Formula & Symmetry & Functional & Ratio of absorption cross-section to particle volume for a small sphere suspended in water at wavelengths of 400 to 700 nm [μm²/μm³] & Ratio of absorption cross-section to particle volume for a small sphere suspended in water at wavelengths of 700 to 1350 nm [μm²/μm³] \\
\hline
Sc4TaN5 & Immm, orthorhombic & r2SCAN & 25 & 12 \\